Simulation summary

Within r2SCAN, AlB2-type BaGa2 (P6/mmm) is found to have an electron phonon coupling lambda of 0.50, a three lowest branches share of lambda of 53 %, a superconducting temperature of 0.79 K, a superconducting temperature anisotropic of 1.0 K, a superconducting temperature by McMillan's formula of 0.91 K and a superconducting temperature by Allen and Dynes formula of 0.93 K.
Ba2Mg17 (#166) was studied in r2SCAN, where its electron phonon coupling lambda equals 0.36, its three lowest branches share of lambda equals 11 %, its superconducting temperature equals 0.11 K, its superconducting temperature anisotropic equals 0.15 K, its superconducting temperature by McMillan's formula equals 0.14 K and its superconducting temperature by Allen and Dynes formula equals 0.14 K.
Within PBEsol, Heusler Co2VSi is found to have an electron phonon coupling lambda (carriers by spin, minority) of 0.55 and a transport electron phonon coupling (carriers by spin, minority) of 0.74.
ZrCu4Ag (#216) was studied in r2SCAN, where its electron phonon coupling lambda equals 0.48, its three lowest branches share of lambda equals 23 %, its superconducting temperature equals 1.0 K, its superconducting temperature anisotropic equals 1.1 K, its superconducting temperature by McMillan's formula equals 1.1 K and its superconducting temperature by Allen and Dynes formula equals 1.2 K.
Mg2Pt (#140) was studied in r2SCAN, where its electron phonon coupling lambda equals 0.20, its three lowest branches share of lambda equals 27 %, its superconducting temperature equals 0.00 K, its superconducting temperature anisotropic equals 0.00 K, its Sommerfeld coefficient with phonon enhancement equals 2.3 mJ/(K² mol of formula units) and its states of both spins at Fermi level equals 0.27 per eV per atom.
Within r2SCAN, LaAu2Si2 (#139) is found to have an electron phonon coupling lambda of 0.35, a three lowest branches share of lambda of 30 %, a superconducting temperature of 0.00 K, a superconducting temperature anisotropic of 0.00 K, a Sommerfeld coefficient with phonon enhancement of 4.2 mJ/(K² mol of formula units) and a states of both spins at Fermi level of 0.26 per eV per atom.
Zr3CuO (Cmcm) was studied in r2SCAN, where its electron phonon coupling lambda equals 0.73, its three lowest branches share of lambda equals 42 %, its superconducting temperature equals 4.4 K, its superconducting temperature anisotropic equals 4.6 K, its superconducting temperature by McMillan's formula equals 4.8 K and its superconducting temperature by Allen and Dynes formula equals 5.0 K.
Within r2SCAN, D022 HfGa3 is found to have an electron phonon coupling lambda of 0.29, a three lowest branches share of lambda of 34 %, a superconducting temperature of 0.00 K, a superconducting temperature anisotropic of 0.00 K, a Sommerfeld coefficient with phonon enhancement of 2.9 mJ/(K² mol of formula units) and a states of both spins at Fermi level of 0.24 per eV per atom.
Experimentally, ZrGe2 (Cmcm) has a superconducting temperature of 0.3 K (oC12 (ZrSi2)). ZrGe2 (zirconium digermanide) (#63) was studied in r2SCAN, where its electron phonon coupling lambda equals 0.30, its three lowest branches share of lambda equals 16 %, its superconducting temperature equals 0.00 K, its superconducting temperature anisotropic equals 0.00 K, its Sommerfeld coefficient with phonon enhancement equals 2.3 mJ/(K² mol of formula units) and its states of both spins at Fermi level equals 0.25 per eV per atom.
HfTiN2 (#123) was studied in PBEsol + SOC, where its electron phonon coupling lambda equals 0.85, its three lowest branches share of lambda equals 40 %, its superconducting temperature equals 12 K, its superconducting temperature anisotropic equals 14 K, its superconducting temperature by McMillan's formula equals 13 K and its superconducting temperature by Allen and Dynes formula equals 14 K.
LaHf2Ir2 (#139) was studied in r2SCAN, where its electron phonon coupling lambda equals 0.48, its three lowest branches share of lambda equals 48 %, its superconducting temperature equals 0.55 K, its superconducting temperature anisotropic equals 0.64 K, its superconducting temperature by McMillan's formula equals 0.66 K and its superconducting temperature by Allen and Dynes formula equals 0.68 K.
Fe2Ir (#63) was studied in PBEsol, where its electron phonon coupling lambda (carriers by spin, minority) equals 0.86 and its transport electron phonon coupling (carriers by spin, minority) equals 0.86.
Within PBEsol + SOC, ScZnSn (#194) is found to have an electron phonon coupling lambda of 0.13, a three lowest branches share of lambda of 15 %, a superconducting temperature of 0.00 K, a superconducting temperature anisotropic of 0.00 K, a Sommerfeld coefficient with phonon enhancement of 1.6 mJ/(K² mol of formula units) and a states of both spins at Fermi level of 0.20 per eV per atom.
Experimentally, YIr2 (Fd-3m) has a superconducting temperature of 2.18 K. Within PBEsol + SOC, C15 YIr2 (Fd-3m) is found to have an electron phonon coupling lambda of 0.70, a three lowest branches share of lambda of 18 %, a superconducting temperature of 3.6 K, a superconducting temperature anisotropic of 4.4 K, a superconducting temperature by McMillan's formula of 3.9 K and a superconducting temperature by Allen and Dynes formula of 4.0 K.
Within PBEsol + SOC, ZrPtGa (#190) is found to have an electron phonon coupling lambda of 0.36, a three lowest branches share of lambda of 17 %, a superconducting temperature of 0.00 K, a superconducting temperature anisotropic of 0.11 K, a Sommerfeld coefficient with phonon enhancement of 3.2 mJ/(K² mol of formula units) and a states of both spins at Fermi level of 0.33 per eV per atom.
Within PBEsol + SOC, NiCuAuZn (#47) is found to have an electron phonon coupling lambda of 0.13, a three lowest branches share of lambda of 37 %, a superconducting temperature of 0.00 K, a superconducting temperature anisotropic of 0.00 K, a Sommerfeld coefficient with phonon enhancement of 2.7 mJ/(K² mol of formula units) and a states of both spins at Fermi level of 0.25 per eV per atom.
KCu4Se3 (#123) was studied in r2SCAN, where its electron phonon coupling lambda equals 0.31, its three lowest branches share of lambda equals 46 %, its superconducting temperature equals 0.00 K, its superconducting temperature anisotropic equals 0.00 K, its Sommerfeld coefficient with phonon enhancement equals 9.4 mJ/(K² mol of formula units) and its states of both spins at Fermi level equals 0.38 per eV per atom.
CuAl (Cmcm) was studied in r2SCAN, where its electron phonon coupling lambda equals 0.31, its three lowest branches share of lambda equals 49 %, its superconducting temperature equals 0.00 K, its superconducting temperature anisotropic equals 0.00 K, its Sommerfeld coefficient with phonon enhancement equals 1.5 mJ/(K² mol of formula units) and its states of both spins at Fermi level equals 0.24 per eV per atom.
Within r2SCAN, ZrNiAl-type ErPdAl is found to have an electron phonon coupling lambda of 0.48, a three lowest branches share of lambda of 28 %, a superconducting temperature without 4f moments of 0.68 K, a superconducting temperature anisotropic without 4f moments of 0.75 K, a superconducting temperature by McMillan's formula without 4f moments of 0.82 K and a superconducting temperature by Allen and Dynes formula without 4f moments of 0.83 K.
LaPd2In (P63/mmc) was studied in r2SCAN, where its electron phonon coupling lambda equals 0.39, its three lowest branches share of lambda equals 27 %, its superconducting temperature equals 0.14 K, its superconducting temperature anisotropic equals 0.15 K, its superconducting temperature by McMillan's formula equals 0.16 K and its superconducting temperature by Allen and Dynes formula equals 0.16 K.
Fe15Ir (#221) was studied in PBEsol, where its electron phonon coupling lambda (carriers by spin, minority) equals 0.25 and its transport electron phonon coupling (carriers by spin, minority) equals 0.27.
Within PBEsol + SOC, BaPdSb2 (#63) is found to have an electron phonon coupling lambda of 0.38, a three lowest branches share of lambda of 28 %, a superconducting temperature of 0.00 K, a superconducting temperature anisotropic of 0.11 K, a Sommerfeld coefficient with phonon enhancement of 4.0 mJ/(K² mol of formula units) and a states of both spins at Fermi level of 0.30 per eV per atom.
Within r2SCAN, Ti2BN (Cmcm) is found to have an electron phonon coupling lambda of 0.37, a three lowest branches share of lambda of 32 %, a superconducting temperature of 0.33 K, a superconducting temperature anisotropic of 2.0 K, a superconducting temperature by McMillan's formula of 0.39 K and a superconducting temperature by Allen and Dynes formula of 0.39 K.
Y3Zn11 (#71) was studied in r2SCAN, where its electron phonon coupling lambda equals 0.45, its three lowest branches share of lambda equals 24 %, its superconducting temperature equals 0.49 K, its superconducting temperature anisotropic equals 0.51 K, its superconducting temperature by McMillan's formula equals 0.58 K and its superconducting temperature by Allen and Dynes formula equals 0.59 K.